First-principles data

compound, symmetry, system, theory, remark, result
monoclinic ordered TiSi₀.₈₇₅Ge₀.₁₂₅, P2/m, -, PET-OMAD-S (machine-learned potential), doubtful, lowest zone-centre optic mode frequency (negative when imaginary) 53.00 cm⁻¹
hexagonal ordered Si₀.₅Ge₀.₅, P-6m2, -0.8% (0001) biaxial strain, MACE-MPA-0 (machine-learned potential), -, average volume per atom 21.6 Å^3/atom
hexagonal Zn₂PH, P-6m2, -, DFT-PBEsol, -, "near-Fermi-level density of states (DOS, window half-width ≈ 0.2 eV) 0.077 states/eV per atom"
hexagonal AlCu₂BC₂, P-6m2, -, MACE-MPA-0 (machine-learned potential), -, lowest zone-centre optic mode frequency (negative when imaginary) -375.3 cm⁻¹